First-principles data

crystal, space group, system, functional, remark, result
Hf3 P2 S1 Se2, "Amm2, no. 38", -, DFT (PBE), -, D(E) averaged from about 0.4 eV below to about 0.4 eV above EF 0.225 states/eV per atom
In6 P1 Sb5, "P-3m1, no. 164", -, r2SCAN meta-GGA, -, D(E) averaged from about 0.4 eV below to about 0.4 eV above EF 0.531 states/eV per atom
lithium molybdenum carbide (LiMoC2), "R-3m, no. 166", -, DFT (PBEsol), -, D(E) averaged from about 0.4 eV below to about 0.4 eV above EF 0.370 states/eV per atom
Ti2SiGe, Pmmm, "Zn substituting for Si, 1 in 8", AM05, -, D(E) averaged from about 0.4 eV below to about 0.4 eV above EF 0.637 states/eV per atom
hafnium titanium nitride (HfTi3N4), "Cmmm, no. 65", "oxygen incorporated on the nitrogen sublattice (O_N) (next to 1 Hf and 5 Ti), 12.5% O", DFT (PBEsol), -, D(E) averaged from about 0.4 eV below to about 0.4 eV above EF 0.366 states/eV per atom
As1 In3 P2, "P-3m1, no. 164", "cadmium incorporated on the indium sublattice (Cd_In) (next to 3 As and 3 P), 16.7% Cd", r2SCAN meta-GGA, -, D(E) averaged from about 0.4 eV below to about 0.4 eV above EF 0.458 states/eV per atom
AgSnSe2 (silver tin diselenide), "R-3m, no. 166", -, DFT (PBEsol), -, D(E) averaged from about 0.4 eV below to about 0.4 eV above EF 0.281 states/eV per atom
niobium zirconium oxide (NbZrO4), "P-4m2, no. 115", "neutral oxygen vacancy (V_O) (10-fold site), 24-atom cell", DFT (PBE), doubtful, D(E) averaged from about 0.4 eV below to about 0.4 eV above EF 0.423 states/eV per atom
intermetallic CaHfNi10, "P6/mmm, no. 191", "cadmium incorporated on the nickel sublattice (Cd_Ni) (site 1 of 3), 3.33% Cd", DFT (PBEsol), -, D(E) averaged from about 0.4 eV below to about 0.4 eV above EF 1.069 states/eV per atom; spin polarization near EF -20.48 %; maximum spin magnetic moment on a single atom 0.281 μ_B
C54 titanium disilicide, "Fddd, no. 70", "antimony incorporated on the silicon sublattice (Sb_Si), under +2.4% of biaxial strain in the (001) plane, 25% Sb", r2SCAN meta-GGA, -, D(E) averaged from about 0.4 eV below to about 0.4 eV above EF 0.357 states/eV per atom
α-pentatantalum trisilicide, -, -, DFT-LDA, -, D(E) averaged from about 0.4 eV below to about 0.4 eV above EF 0.378 states/eV per atom
Pt2Si (diplatinum silicide), "P31m, no. 157", -, DFT (PBE), -, D(E) averaged from about 0.4 eV below to about 0.4 eV above EF 0.199 states/eV per atom
C1 Ge1 Si2, "P-4m2, no. 115", -, DFT (PBE), -, D(E) averaged from about 0.4 eV below to about 0.4 eV above EF 0.182 states/eV per atom
Hf2 Se3 Te1, "P3m1, no. 156", "sulfur incorporated on the selenium sublattice (S_Se) (site 3 of 3), 1 in 12", DFT-LDA, -, D(E) averaged from about 0.4 eV below to about 0.4 eV above EF 0.174 states/eV per atom
intermetallic RuPt, "P4/mmm, no. 123", "palladium incorporated on the platinum sublattice (Pd_Pt), under -1.6% of biaxial strain in the (001) plane, 25% Pd", DFT (PBEsol), -, D(E) averaged from about 0.4 eV below to about 0.4 eV above EF 1.330 states/eV per atom
nickel chromium selenide (NiCr2Se4), "Fd-3m, no. 227", -, DFT (PBE), doubtful, D(E) averaged from about 0.4 eV below to about 0.4 eV above EF 0.551 states/eV per atom; spin polarization near EF 56.71 %; maximum spin magnetic moment on a single atom 2.780 μ_B
Na4MnN2S, P4/mmm, -, DFT (PBEsol), -, D(E) averaged from about 0.4 eV below to about 0.4 eV above EF 0.300 states/eV per atom
hafnium ruthenium iridium oxide (HfRu2IrO8), "Immm, no. 71", "arsenic incorporated on the oxygen sublattice (As_O) (next to 1 Hf and 2 Ru), 1 in 16", r2SCAN meta-GGA, -, D(E) averaged from about 0.4 eV below to about 0.4 eV above EF 0.509 states/eV per atom
intermetallic BaSrHgBi2, "Ima2, no. 46", -, PBE+D3, -, "D(E) averaged from about 0.4 eV below to about 0.4 eV above EF 0.263 states/eV per atom; energy of mixing ΔE_mix (reference states: Ba2HgBi2 and Sr2HgBi2, both in space group Ibam) 10.04 meV atom⁻¹"
phi-AgIn2, I4/mcm, "neutral In-on-Ag antisite, 24-atom cell", r2SCAN meta-GGA, -, D(E) averaged from about 0.4 eV below to about 0.4 eV above EF 0.385 states/eV per atom
C2 Si3 Sn1, "Cmc21, no. 36", -, optB88-vdW, -, D(E) averaged from about 0.4 eV below to about 0.4 eV above EF 0.219 states/eV per atom
In (indium), "I4/mmm, no. 139", "substitutional germanium atom (Ge_In), 1 in 27", DFT-LDA, -, D(E) averaged from about 0.4 eV below to about 0.4 eV above EF 0.397 states/eV per atom
Ge2 Ni3 Pd1 Pt2 Si1, "Pm, no. 6", -, RPBE, -, "D(E) averaged from about 0.4 eV below to about 0.4 eV above EF 0.312 states/eV per atom; energy of mixing ΔE_mix (reference states: Pt3Ni3Ge2Si and Pd3Ni3Ge2Si, both in space group Pm) -13.38 meV atom⁻¹"
Sr3HfTa2O9, Cmmm, -, DFT (PBE), -, D(E) averaged from about 0.4 eV below to about 0.4 eV above EF 0.184 states/eV per atom